First-principles data

HSE06 configuration-coordinate curves, with band edges from PBE+U shifted to HSE06 gives Ca in 4 nm of Ga24In12N36 a barrier to electron capture of 0.606 eV.
HSE06 configuration-coordinate curves, with band edges from PBE+U shifted to HSE06 predicts that Ba in 30 nm of Ga25In11N36 has a barrier to electron capture of 0.172 eV.
HSE06 configuration-coordinate curves gives the Ba–O complex in 5-nm-thick Ga17In19N36 a barrier to electron capture of 0.0853 eV.
HSE06 configuration-coordinate curves, with band edges from PBE+U shifted to HSE06 gives the Li–O complex in 20-nm-thick Ga20In16N36 a barrier to electron capture of 0.0924 eV.
HSE06 configuration-coordinate curves, with band edges from PBE+U shifted to HSE06 predicts that the Ca center in 10-nm-thick Ga19In17N36 has a barrier to electron capture of 0.256 eV.
HSE06 configuration-coordinate curves, with band edges from PBE+U shifted to HSE06 predicts that Ca–P in 8 nm of Ga19In17N36 has a barrier to electron capture of 0.114 eV.
HSE06 configuration-coordinate curves, with band edges from PBE+U shifted to HSE06 predicts that Li–O in 4 nm of Ga24In12N36 has a barrier to electron capture of 0.195 eV.
HSE06 configuration-coordinate curves gives the Ba center in 30-nm-thick Al9Ga11In16N36 a barrier to electron capture of 0.103 eV.